Crystal	System	Functional	Remark	Result
gaseous BiI	name: bismuth monoiodide	CCSD(T)//ωB97X-D3(BJ)	not checked against measurements; probably a little low, as the bonds to iodine come out too short	vertical electron affinity 1.52 eV
gaseous Pd(OAc)	name: (acetato)palladium	ωB97M-V//ωB97X-D3(BJ)	not checked against measurements; lacks the spin-orbit correction	vertical electron affinity 0.77 eV
gaseous ZnI	name: zinc monoiodide	PBE0-D3(BJ)//ωB97X-D3(BJ)	not checked against measurements; probably a little low, as the bonds to iodine come out too short	vertical electron affinity 1.87 eV; anion vertical detachment energy 2.53 eV
gaseous Mo(EtCp)(CO)	name: carbonyl(ethylcyclopentadienyl)molybdenum	r2SCAN-D4//ωB97X-D3(BJ)	not checked against measurements	vertical electron affinity 0.74 eV
gaseous BaI	name: barium monoiodide	r2SCAN-D4//ωB97X-D3(BJ)	not checked against measurements; the neutral has a lower form; probably a little low, as the bonds to iodine come out too short	vertical electron affinity 0.81 eV
gaseous CI2	name: diiodomethylene	PBE0-D3(BJ)//ωB97X-D3(BJ)	not checked against measurements	vertical electron affinity 1.99 eV; adiabatic electron affinity 2.31 eV; anion vertical detachment energy 2.49 eV
gaseous PtO3	name: platinum trioxide	B2GP-PLYP-D3(BJ)//ωB97X-D3(BJ)	not checked against measurements	vertical electron affinity 2.66 eV; adiabatic electron affinity 2.95 eV; anion vertical detachment energy 3.93 eV
gaseous TaS	name: tantalum monosulfide	ωB97M-V//ωB97X-D3(BJ)	not checked against measurements; includes a large, rough spin-orbit shift; a ground state's spin is unsure	vertical electron affinity 1.08 eV
gaseous AlBr	name: aluminium monobromide	ωB97M-V//ωB97X-D3(BJ)	not checked against measurements	vertical electron affinity 0.02 eV; adiabatic electron affinity 0.14 eV; anion vertical detachment energy 0.22 eV
gaseous AsI3	name: arsenic triiodide	CCSD(T)//ωB97X-D3(BJ)	not checked against measurements; probably a little low, as the bonds to iodine come out too short	vertical electron affinity 1.19 eV; anion vertical detachment energy 3.16 eV
gaseous Co(allyl)(CO)2	name: (allyl)dicarbonylcobalt	ωB97M-V//ωB97X-D3(BJ)	not checked against measurements	vertical electron affinity 0.06 eV; anion vertical detachment energy 1.83 eV
gaseous AlF2I	name: difluoroiodoaluminium	PBE0-D3(BJ)//ωB97X-D3(BJ)	not checked against measurements	vertical electron affinity 0.34 eV; adiabatic electron affinity 1.39 eV; anion vertical detachment energy 2.51 eV
gaseous Pd(O2CH)	name: (formato)palladium	r2SCAN-D4//ωB97X-D3(BJ)	not checked against measurements; lacks the spin-orbit correction	vertical electron affinity 1.07 eV
gaseous IrI	name: iridium monoiodide	r2SCAN-D4//ωB97X-D3(BJ)	not checked against measurements; includes a large, rough spin-orbit shift; probably a little low, as the bonds to iodine come out too short	vertical electron affinity 1.72 eV
gaseous BH2(CF3)	name: (trifluoromethyl)borane	ωB97M-V//ωB97X-D3(BJ)	not checked against measurements	vertical electron affinity 0.65 eV; adiabatic electron affinity 0.94 eV; anion vertical detachment energy 1.18 eV
gaseous MoCl3(NEt2)	name: trichloro(diethylamido)molybdenum	B2GP-PLYP-D3(BJ)//ωB97X-D3(BJ)	not checked against measurements	vertical electron affinity 1.21 eV; adiabatic electron affinity 1.97 eV; anion vertical detachment energy 2.88 eV